Simulation summary

With HSE06, we obtain for interstitial Mn in ZrO2 in Pca21 (remark: this charge state isn't settled) a distance from the Mn atom to its nearest neighbour, O (charge +5) of 1.84 Å, a distance from the Mn atom to its nearest neighbour, O (charge +4) of 1.85 Å, a distance from the Mn atom to its nearest neighbour, O (charge +3) of 1.83 Å, a distance from the Mn atom to its nearest neighbour, O (charge +2) of 1.94 Å, a distance from the Mn atom to its nearest neighbour, O (charge +1) of 1.91 Å and a distance from the Mn atom to its nearest neighbour, O (charge 0) of 1.91 Å.